Calculated properties

- clean (100) surface of TiN, reaction [C6H6N]* + Ru(cymene)(chd) → [C6H6N]Ru(cymene)* + chd (Ru(cymene)(chd) = (1,3-cyclohexadiene)(p-cymene)ruthenium) at a full inhibitor layer of aniline (bound by aniline → C6H6N* + ½ H2; 4.5 per nm²), less one molecule per cell,, 1.78 nm² cell: r2SCAN+rVV10 (remark: not checked against measurements; a spectator ligand has slipped on or left its metal; an unconfirmed saddle; its electronic state is in doubt) activation barrier from the adsorbed state 2.67 eV
- bare Ru(10-10), reaction MoO2Cl2 → MoOCl2* + O* at a full inhibitor layer of aniline (bound by aniline → C6H6N* + ½ H2; 3.3 per nm²), 0.92 nm² cell: rev-vdW-DF2//r2SCAN+rVV10 (remark: not checked against measurements; its electronic state is in doubt; r2SCAN+rVV10's magnetism here may be an artefact; the inhibitors move aside, over an unknown barrier) ΔE_rxn (separated reactants → adsorbed products) -1.32 eV
- non-crystalline HfO2 with 6.7 surface OH groups per square nanometer, reaction C5H9O2* + H2O → tBuCOOH + OH* at a full inhibitor layer of pivalic acid (bound by tBuCOOH + OH* → C5H9O2* + H2O; 3.3 per nm²), 1.19 nm² cell, gas at 10 Pa: transition-state theory on ωB97M-V//r2SCAN+rVV10 (remark: r2SCAN+rVV10 missed its lab check on layers' densities and losses; a higher saddle may lie on the way; includes a rearrangement of the surface; one patch of a glass that a learned potential made) log10 of net reaction events per site per second at 150 °C, disregarding competing reactions -4.5, log10 of net reaction events per site per second at 250 °C, disregarding competing reactions -3.2, log10 of net reaction events per site per second at 350 °C, disregarding competing reactions -2.6, log10 of net reaction events per site per second at 450 °C, disregarding competing reactions -2.1
- non-crystalline Al2O3 with 7.2 surface OH groups per square nanometer, reaction O-H* + MoO2Cl2 → O-MoO2Cl* + HCl at a full inhibitor layer of butylsilane (bound by SiH3(nBu) + H* → SiC4H11* + H2; 2.7 per nm²), less one molecule per cell,, 1.11 nm² cell, gas at 10 Pa: transition-state theory on ωB97M-V//r2SCAN+rVV10 (remark: not checked against measurements; a higher saddle may lie on the way; an unconfirmed saddle; one patch of a glass that a learned potential made; the slab has a lower form; with estimated vibrations) Arrhenius parameter E_a for the rate constant from the adsorbed state at 400 °C 0.45 eV, decadic logarithm of the rate coefficient in s⁻¹ for reaction out of the adsorbed state at 400 °C 9.9, base-10 logarithm of the reverse rate coefficient in s⁻¹ at 400 °C 10.8, base-10 logarithm of the reactive sticking coefficient, 400 °C -2.8
- non-crystalline SiO2 with 4.1 surface OH groups per square nanometer, H2O adsorbed on a full inhibitor layer of butanoic acid (bound by nPrCOOH + OH* → C4H7O2* + H2O; 3.4 per nm²), 1.45 nm² cell: transition-state theory on HSE06-D3(BJ)//r2SCAN+rVV10 (remark: r2SCAN+rVV10 missed its lab check on layers' densities and losses; one patch of a glass that a learned potential made; the slab has a lower form) Arrhenius activation energy for molecular desorption (250 °C) 0.34 eV, base-10 logarithm of the rate constant for desorption of the intact molecule in s⁻¹ at 150 °C 12.0, base-10 logarithm of the rate constant for desorption of the intact molecule in s⁻¹ at 250 °C 12.8
- clean (110) facet of W, reaction Mo(C6H6)2 → C12H11Mo* + H* (by C-H scission) at a full inhibitor layer of butanethiol (bound by BuSH → C4H9S* + ½ H2; 6.1 per nm²), less one molecule per cell,, 1.48 nm² cell, gas at 10 Pa: transition-state theory on optB88-vdW//r2SCAN+rVV10 (remark: not checked against measurements; a structure isn't fully relaxed; from a constrained structure, not a true saddle; the inhibitors move aside, over an unknown barrier; the reference layer relaxed to a lower form; the top may be a constrained point on the way into the layer; with estimated vibrations) base-10 logarithm of the reactive sticking coefficient, 250 °C -17.3
- clean (111) facet of Cu, reaction Si2Cl6 → Si(SiCl3)Cl2* + Cl* at a full inhibitor layer of aniline (bound by aniline → C6H6N* + ½ H2; 5.4 per nm²), less one molecule per cell,, 1.48 nm² cell, gas at 10 Pa: transition-state theory on rev-vdW-DF2//r2SCAN+rVV10 (remark: not checked against measurements; the product can fall back, so it assumes a further step that takes 1 s; with estimated vibrations) log10 of net reaction events per site per second at 250 °C, disregarding competing reactions -16.0, log10 of net reaction events per site per second at 400 °C, disregarding competing reactions -12.4, log10 of net reaction events per site per second at 550 °C, disregarding competing reactions -10.9
- clean (110) facet of Mo, reaction C8H18O3P* + H2 → OctPO3H2 + H* at a full inhibitor layer of octylphosphonic acid (bound by OctPO3H2 → PC8H18O3* + ½ H2; 5.9 per nm²), 1.54 nm² cell: optB88-vdW//r2SCAN+rVV10 (remark: r2SCAN+rVV10 missed its lab check on layers' densities and losses) ΔE‡ relative to the separated reactants 1.25 eV, ΔE_rxn (separated reactants → adsorbed products) 1.25 eV, ΔE_rxn (separated reactants → separated products, surface annealed) 1.65 eV